Simulation summary

gaseous Zr(NMe2)3(OSiH3), name: tris(dimethylamido)(siloxo)zirconium
functional: G0W0@ωB97X-D3(BJ)//ωB97X-D3(BJ)
remark: not checked against measurements
binding energy of the occupied level numbered 7 from the HOMO, degenerate sets counted once: 13.7 eV
binding energy of the occupied level numbered 8 from the HOMO, degenerate sets counted once: 13.8 eV
binding energy of the occupied level numbered 9 from the HOMO, degenerate sets counted once: 15.0 eV
binding energy of the occupied level numbered 10 from the HOMO, degenerate sets counted once: 15.4 eV
binding energy of the occupied level numbered 11 from the HOMO, degenerate sets counted once: 15.8 eV
binding energy of the occupied level numbered 12 from the HOMO, degenerate sets counted once: 17.4 eV

bare MgO(100), surface Mg atom (bonded to 5 O, and to N of the adsorbate; 0.1 Å above the adsorbate-free surface's top heavy atom; Mg-O 2.03 to 2.31 Å, Mg-adsorbate N 2.45 Å) beside intact adsorbed W(NtBu)2(NMe2)2, coverage 0.57 per nm²
functional: r2SCAN ΔSCF on r2SCAN+rVV10 geometries
remark: its lab check passed, but had no case like this; its calibration, in a metal, may not carry over
E_B(Mg 2p3/2) (adsorbate-free surface E_vac = 0, calibrated to one experimental line): 53.77 eV

beta-Si3N4, Al-on-Si substitution next to H at an interstitial site, total magnetic moment 1 μB for q = -1 and 0 μB for q = -2
functional: r2SCAN
remark: one charge is never the lowest (negative U); it has rearranged away from the named sites; the pair isn't bound at some charges; this method missed its lab check
(-/2-) defect level above the top of the valence band: 2.60 eV
(-/2-) defect level below the bottom of the conduction band: 2.38 eV

rock salt Al0.67Sc0.33N with C on 4.17% of the anion sites and O on 4.17% of the anion sites, fully relaxed, single Al32Sc16C2N44O2 SQS
functional: r2SCAN
remark: not checked against measurements
unit-cell dimension a: 4.229 Å

indium zinc oxide (amorphous, 1 In per 1 Zn), nearest metal to an H on metal at an O vacancy holding two H (charge +2)
functional: r2SCAN ΔSCF
remark: not checked against measurements; a learned potential made the glass; some sites include a lasting rearrangement of the glass
site-to-site variation (1σ) in the In 3d core-level shift across the 4 sites where the atom in question is In: 0.21 eV

w-AlN, Si-on-Al substitution next to a N vacancy, total magnetic moment 0 μB for q = +2 and 1 μB for q = +1
functional: HSE06
remark: the pair isn't bound at some charges; such barriers missed their lab check, and real ones can be far lower
E_b (Marcus), electron capture, q = +2: 0.64 eV
classical hole trapping barrier from configuration-coordinate potential energy curves, defect charge +1 before capture: 1.87 eV
Marcus-theory energy barrier to hole capture, initial charge +1: 1.36 eV

O vacancy with added NH near the interface of amorphous SiO2 on single-layer MoS2, 1.8 Å from interface 1 on the amorphous SiO2 side
functional: r2SCAN+rVV10
remark: one site in one model; not checked against measurements
E_B vs. free NH radical, positive if bound, constant charge 0: 6.97 eV
binding energy (positive if bound) relative to a free NH radical (Fermi level at mid-gap of monolayer MoS2): 6.97 eV
binding energy (positive if bound) relative to a free NH radical (Fermi level at the CBM of monolayer MoS2): 6.97 eV

o-ZrO2 (Pca21) with 6.25 cation % Al filled layer by layer into adjacent cation planes stacked along [001] and compensating vacancies at 1.56% of the O positions, unstressed, Zr30Al2O63 simulation cell, uniform polarization switching through a tetragonal intermediate structure
functional: HSE06 on r2SCAN+rVV10 geometries
remark: not checked against measurements; the reversed state isn't stable
barrier height to the tetragonal (t) phase: 26.5 meV per formula unit

crystalline Si3Ge (P-4m2) with 2.5×10²⁰ cm⁻³ of Te impurities at 0.694% Si-site occupancy, ordered (non-random) alloy, ordered array of neutral dopants, site adjacent to 2 Si and 2 Ge atoms, undoped-host r2SCAN cell, site point group C2v, SOC off
functional: r2SCAN
remark: not checked against measurements; another form is close in energy, and other methods may prefer it; its carriers are neither clearly free nor bound
ΔE_VBM (doped minus undoped, host cores aligned): -0.024 eV
VBM spectral weight: 98 %
Te character at the top of the valence band: 0.6 %
host-core-aligned shift of the conduction band minimum (CBM) with doping: -0.043 eV
CBM spectral weight: 98 %
Te-projected weight of the conduction-band edge: 1.8 %

a shorted capacitor of wurtzite Zn0.67Mg0.33O (0001) between Mo-ended MoN(0001) electrodes, 8 cation planes thick, ordered alloy with zigzag chains of the rarer cation, NiAs-type MoN strained to fit the film, single domain
functional: RPBE on r2SCAN+rVV10 geometries
remark: not checked against measurements; an interface reacted; carriers spilled into the film in r2SCAN+rVV10, so barriers and fields reflect a pinned band edge, not the interface
out-of-plane E-field in the film (negative if depolarizing): -2.2 MV/cm

the reaction Ir(chd)* + O* → Ir* + cyclo[CH(O)CHCH2CH2CHCH]* on Ir(100), chd: 1,3-cyclohexadiene
functional: harmonic transition-state theory on optB88-vdW//rev-vdW-DF2
remark: the same calculation in rev-vdW-DF2 missed its lab check on barriers; the saddle is only one stage's, and another may be higher; DFT didn't follow the whole path
log₁₀(k_1/s⁻¹), forward step, per site with θ = 1 for each adsorbed reactant, T = 200 °C: -10.0
log₁₀(k_1/s⁻¹), forward step, per site with θ = 1 for each adsorbed reactant, T = 300 °C: -6.2
log₁₀(k_1/s⁻¹), forward step, per site with θ = 1 for each adsorbed reactant, T = 400 °C: -3.5
log10(k_rev/s⁻¹) at 300 °C, per site at unit coverages: -1.2

F occupying the oxygen site in amorphous 10:1:1 In-Ga-Zn oxide, In–O bond distances of 2.01, 2.12 and 2.14 Å at this oxygen site before the defect is introduced
functional: r2SCAN
remark: a learned potential made the glass; not checked against measurements; one site in one model
Fermi level, counted upwards from the conduction band minimum, at which the ion takes two electrons and parts into a neutral O vacancy and a distant ion (charge +1): 0.72 eV

layered hexagonal (held flat) AlN with Ga on 8.33% of the cation sites and Lu on 8.33% of the cation sites, stress-free, one quasi-random Al40Ga4Lu4N48 cell
functional: r2SCAN
remark: not checked against measurements
relative energy (wurtzite phase = 0): 244.6 meV per formula unit

c-In2O3, Ga-on-In substitution next to a W-on-In substitution, charge +3, on the In site with 6 O at 2.13 to 2.23 Å, atom: Ga with 5 O at 1.89 to 2.07 Å, part of the defect
functional: r2SCAN
ground-state partial charge on gallium from Bader analysis: 1.93 e

step CH3OH* → CH3O* + H* on hfac-precovered Rh(211) (1.7 hfac/nm²), 1.78 nm² cell, hfac: hexafluoroacetylacetonate
functional: harmonic transition-state theory on rev-vdW-DF2
remark: this method missed its lab check on clean surfaces' barriers; the layer has a lower arrangement that the search missed; the search may have missed a lower arrangement of the layer
log₁₀ of the forward rate constant k_f (s⁻¹) at 200 °C: 4.3
log₁₀ of the forward rate constant k_f (s⁻¹) at 300 °C: 5.8
log₁₀ of the forward rate constant k_f (s⁻¹) at 400 °C: 7.0
log10(k_rev/s⁻¹) at 300 °C, per site at unit coverages: 3.3

gallium zinc oxide (amorphous, 1 Ga per 1 Zn), O atom (neighbours Ga at 1.83 Å (which has 4 O), Ga at 1.87 Å (4 O), Ga at 2.18 Å (6 O); 2.01 Å from the defect) at an O vacancy (charge +2; the missing O was bonded to 2 Ga and 1 Zn; nearest metals Zn at 1.6 Å, Ga at 2.2 Å, Ga at 2.6 Å, Zn at 3.2 Å and Ga at 3.3 Å), broadening width 1 eV, energies corrected to reproduce the experimental peak in ZnO
functional: LAK with a full core hole on r2SCAN geometries
remark: not checked against measurements; a learned potential made the glass; includes a lasting rearrangement of the glass
X-ray absorption cross-section σ at O K-edge peak 1 of 2: 0.92 Mb
O K-edge XANES peak height (absolute cross section, 2nd of 2 peaks): 0.94 Mb